{"formula": "MgSe2Zn", "sg": "P-4m2, tetragonal", "xc": "HSE06 hybrid DFT", "theoretical min. direct gap [eV]": 2.94, "theoretical band gap including spin-orbit coupling [eV]": 2.80}
{"formula": "Ho2S2Te", "sg": "Immm, orthorhombic", "xc": "r2SCAN, of the electrons alone, at long wavelengths", "refractive index (RI)": 2.492, "n_max − n_min": 0.317}
{"formula": "Sc2PdAg", "sg": "P4/mmm", "case": "face: (1 1 0)", "xc": "r2SCAN meta-GGA", "surface energy γ of the (110) face with its energetically favored termination [J/m²]": 1.24, "WF of the (110) termination with the lowest surface energy [eV]": 3.59}
{"formula": "CFe2GdGe", "sg": "Cmcm, orthorhombic", "xc": "r2SCAN meta-GGA", "bulk modulus B [GPa]": 133}